First-principles data

Q: What does transition-state theory on rev-vdW-DF2//r2SCAN+rVV10 give for the reaction O-SiH3* + H2O → O-SiH2(OH)* + H2 (co-reactant's ligand exchange; following O-H* + SiH3(NiPr2) → O-SiH3* + HNiPr2; the grafted Si is bonded to one O of the surface) on hydroxylated α-Al2O3(0001), with 15.3 bridging OH per nm² (1.37 nm² cell) (remark: r2SCAN+rVV10 missed its lab check on barriers)?
A: The common logarithm of the rate coefficient in s⁻¹ for reaction from the adsorbed state at T = 300 °C is -1.8 and the common logarithm of the rate coefficient in s⁻¹ for reaction from the adsorbed state at T = 400 °C is 0.1.

Task: estimate the transition-state theory on r2SCAN+rVV10 result for the reaction O-AlCl2* + H2O2 → O-AlCl(OOH)* + HCl (co-reactant's ligand exchange; following O-H* + AlCl3 → O-AlCl2* + HCl; the grafted Al is bonded to one O and one OH of the surface) on (101) face of α-cristobalite (SiO2) bearing 4.9 single silanols (≡Si–OH) per square nanometre (simulation cell of area 1.63 nm²) (remark: this method missed its lab check on barriers; a higher saddle may lie on the way).
Answer: common logarithm of the rate coefficient in s⁻¹ for reaction from the adsorbed state at T = 400 °C 3.3

Task: estimate the transition-state theory on ωB97M-V//r2SCAN+rVV10 result for the reaction SiCl4(g) + H* → SiCl3* + HCl(g) (exchange with a surface group; the two bonds swap partners) at a surface Si atom on H-covered Si(001)-2×1 (2.36 nm² cell) (remark: not checked against measurements; another reaction may be faster).
Answer: log10 of the rate coefficient in s⁻¹ for crossing the barrier out of the adsorbed state at 800 °C 2.9 and log10 of the rate coefficient in s⁻¹ for crossing the barrier out of the adsorbed state at 1000 °C 4.5

Task: estimate the transition-state theory on HSE06-D3(BJ)//r2SCAN+rVV10 with a CCSD(T) cluster correction result for the etch step (*Ge)2(*GeH)Ge(OH) + HF(g) + HF(g) → (*Ge)2(*GeH)GeF + HF(g) + H2O(g) (HF replacing OH, with a second HF as the proton's relay) on OH/H-terminated Ge(100)-(2×1) (one of each per dimer, all OH on one side of the row) (at the Ge whose 1.80 Å bond ruptures, initially bound to O at 1.80 Å and to Ge at 2.44, 2.45 and 2.52 Å, lateral cell area 1.28 nm²) (remark: r2SCAN+rVV10 missed its lab check on barriers; the products lie above the transition state).
Answer: common logarithm of the rate coefficient in s⁻¹ for crossing the barrier from the adsorbed state at 25 °C -1.1, common logarithm of the rate coefficient in s⁻¹ for crossing the barrier from the adsorbed state at 250 °C 5.1 and common logarithm of the rate coefficient in s⁻¹ for crossing the barrier from the adsorbed state at 600 °C 8.4

Q: What does transition-state theory on HSE06-D3(BJ)//r2SCAN+rVV10 give for the reaction O-Ta(NMe2)4* + H2O → O-Ta(NMe2)3(OH)* + HNMe2 (co-reactant's ligand exchange; following O-H* + Ta(NMe2)5 → O-Ta(NMe2)4* + HNMe2; the grafted Ta is bonded to one O and one OH of the surface) on hydroxylated monoclinic HfO2(-111) surface with terminal and bridging OH densities of 2.3 and 2.3 nm⁻², respectively (surface supercell of 1.31 nm²) (remark: r2SCAN+rVV10 missed its lab check on barriers; a barrierless path may exist; the barrier may be largely the molecule's release from another site)?
A: The log10 of the rate coefficient in s⁻¹ for crossing the barrier out of the adsorbed state at 400 °C is 4.3.

Q: What does transition-state theory on HSE06-D3(BJ)//r2SCAN+rVV10 give for the reaction N-H* + VOCl3 → N-VOCl2* + HCl (first ligand exchange) on β-Si3N4(0001) bearing 6.0 NH2 groups and 6.0 NH groups per nm² (surface supercell of 1.50 nm²) (remark: r2SCAN+rVV10 missed its lab check on barriers; the products lie above the transition state)?
A: The log10 of the rate coefficient in s⁻¹ for crossing the barrier out of the adsorbed state at 100 °C is 7.9, the log10 of the rate coefficient in s⁻¹ for crossing the barrier out of the adsorbed state at 200 °C is 8.9, the log10 of the rate coefficient in s⁻¹ for crossing the barrier out of the adsorbed state at 300 °C is 9.6 and the log10 of the rate coefficient in s⁻¹ for crossing the barrier out of the adsorbed state at 400 °C is 10.0.

Q: What does transition-state theory on RPBE//r2SCAN+rVV10 give for the reaction O-Sn(iPr)(NMe2)2* + H2O → O-Sn(iPr)(NMe2)(OH)* + HNMe2 (co-reactant's ligand exchange; following O-H* + Sn(iPr)(NMe2)3 → O-Sn(iPr)(NMe2)2* + HNMe2; the grafted Sn is bonded to one O and one OH of the surface) on hydroxylated ZnO (wurtzite) (0001), 5.6 bridging OH/nm^2 (surface supercell of 1.08 nm²) (remark: r2SCAN+rVV10 missed its lab check on barriers; a higher saddle may lie on the way; a lower path may exist; the barrier may be largely the molecule's release from another site; the polar slab has an unscreened field)?
A: The log10 of the rate coefficient in s⁻¹ for crossing the barrier out of the adsorbed state at 400 °C is 9.2.

Q: What does transition-state theory on RPBE//r2SCAN+rVV10 give for the reaction F* + H* → HF(g) (recombinative desorption) at an adatom and the nearest rest atom (Ge-F and Ge-H) on otherwise clean silicon(111)-2×2 with adatoms (surface supercell of 1.54 nm²) (remark: r2SCAN+rVV10 missed its lab check on barriers)?
A: The common logarithm of the reaction rate constant over the barrier (s⁻¹) at T = 400 °C is 0.1, the common logarithm of the reaction rate constant over the barrier (s⁻¹) at T = 600 °C is 3.1, the common logarithm of the reaction rate constant over the barrier (s⁻¹) at T = 800 °C is 5.1 and the common logarithm of the reaction rate constant over the barrier (s⁻¹) at T = 1000 °C is 6.4.